{"formula": "RbBaSrTlI6", "sg": "R3", "xc": "optB86b-vdW", "calculated energy gap [eV]": 3.80}
{"formula": "GaAl2P2Sb", "sg": "I-4m2", "case": "+3% biaxial strain in the (001) plane, other dimensions held", "xc": "r2SCAN", "energy difference ΔE with respect to the unstrained lattice [meV/atom]": 20.53, "mean biaxial stress (tension positive) [GPa]": 4.487}
{"formula": "VIr2Ni2", "sg": "C2/m", "xc": "r2SCAN", "heat of formation [eV per atom]": -0.26}
{"formula": "Ni3In2Te2", "sg": "R-3m, no. 166", "xc": "HSE06", "calculated energy gap [eV]": 0.00}